DFT results

r2SCAN+rVV10 predicts that the reaction Si-H + H2O → Si-OH + H2 of one molecule with one Si-H bond in hydrogenated amorphous silicon (a-Si:H) containing 10% hydrogen (H12Si108 supercell) (averaged over 3 representative bonds) (remark: barely checked against measurements; a learned potential made the glass; some cells of the glass have a lower form; probably about 0.2 eV too low, to judge by coupled cluster on molecules) has an energy of the activated complex relative to the free gas and the bare glass of 1.47 eV.